crystal	space group	case	functional	remark	result	observed
NbWS2Se2	#187	-	GFN1-xTB (tight binding)	-	DOS within ~0.2 eV of EF 0.822 states/eV per atom; C11 69.28 GPa; C12 69.13 GPa; C13 21.62 GPa; C33 87.93 GPa; C44 7.81 GPa	-
Ni3Au3Sn2	#25	-	PET-OMat-S (machine-learned potential)	-	ΔHf -0.01 eV/atom	-
NbWS4	-	sheet	DFT-r2SCAN	-	work function 6.05 eV	-
Fe14CoNi	Cmmm	+1% biaxial strain in the (001) plane	SevenNet-0 (machine-learned potential)	-	E_strained − E_unstrained 2.147 meV per atom; average in-plane normal stress (+ tensile, − compressive) 2.900 GPa	-
TiMoAlC	#164	+3% biaxial (0001) strain at constant perpendicular cell length	DFT-PBEsol	-	DOS within ~0.2 eV of EF 0.301 states/eV per atom; E_strained − E_unstrained 28.26 meV per atom; average in-plane normal stress (+ tensile, − compressive) 10.84 GPa	-
Sb7GaAs8	#6	-	PET-MAD-S 1.6 (machine-learned potential)	-	bulk modulus B0 37 GPa	-
ordered Ga1.5Al0.5O3	#8	ε_biax = +0.8% in the (001) plane	DFT-PBEsol	-	cell length a 12.29 Å; b-axis lattice constant 3.049 Å; lattice constant c 5.743 Å; density 5.274 g cm⁻³; average distance from each atom to its closest neighbor 1.840 Å; shortest Ga–neighbor distance in the first coordination shell 1.827 Å	-
Au2SnSe3	#44	-	DFT-PBEsol	-	cell volume per atom 26.6 Å³ per atom	-
ordered MnSe0.5Te0.5	#187	-	PW91	-	largest atomic spin magnetic moment 3.894 μB	-
ordered W0.25Mo0.75N	#186	external pressure of 5 GPa	PET-OMAD-S (machine-learned potential)	-	cell volume per atom 9.7 Å³ per atom	-
manganese	#229	-	revPBE	not the ground state; doubtful	net magnetic moment μ 0.90 μB/atom	-
titanium dioxide	#154	-	PW91	-	calculated band-gap energy 3.35 eV	TiO2 (phase not stated): band gap 3.0 eV (bulk)
Mg2LiPd	Fm-3m	-	DFT-PBE	-	cell volume per atom 17.1 Å³ per atom	-
In2GaNAs2	#156	-	PBE+D3(BJ)	-	DOS within ~0.2 eV of EF 0.112 states/eV per atom	-
ceria (CeO2)	-	ε_[111] = +1.5%, uniaxial	DFT-HSE06	-	calculated band-gap energy 3.44 eV	unstrained CeO2 (cubic, Fm-3m): band gap 3.2 eV
SnWO5	#38	-	DFT (LDA)	-	density 6.595 g cm⁻³; average distance from each atom to its closest neighbor 1.892 Å; cell length a 3.803 Å; b-axis lattice constant 3.788 Å; lattice constant c 13.37 Å; Sn-site bond length averaged over the 5 nearest neighbours 1.999 Å	-